Calculated properties

With HSE, we obtain for a complex of boron replacing aluminum and the nitrogen vacancy (BAl–VN) in 2H-AlN (charge +2, spin 1/2, about Cs symmetry, nucleus: Al with 3 N at 1.82 to 1.83 Å, 3.45 Å from the atom with the most spin) an e²qQ/h of ²⁷Al of 27.8 MHz, a quadrupole asymmetry parameter of 0.02, a net unpaired spin inside the atomic Voronoi polyhedron of 0.137 electrons, an atomic s spin population ρs (PAW sphere) of 0.001 electrons, an atomic p spin population ρp (PAW sphere) of 0.014 electrons and a d-orbital spin population in the atom's PAW sphere of 0.006 electrons.